Calculated properties

compound; system; method; remark; unsigned vacuum potential jump ΔV_vac between opposite faces [eV]
m-HfO₂ (1̄01) slab in vacuum (P21/c, 8 cation layers); HF coverage of 3 per 35 Å² on each side; PBEsol on r²SCAN+rVV10 geometries; "not checked against measurements; sensitive to the arrangement of H"; 0.00
m-ZrO₂ (1̄11) slab in vacuum (P21/c, 5 cation layers); H₂O coverage of 6 per 44 Å² on each side; PBEsol on r²SCAN+rVV10 geometries; "not checked against measurements; some molecules are loosely bound and turn easily; sensitive to the arrangement of H"; 0.01